{"formula": "Zn7S6Se", "sg": "Imm2", "xc": "LAK", "mean electron effective mass [m_e]": 0.21}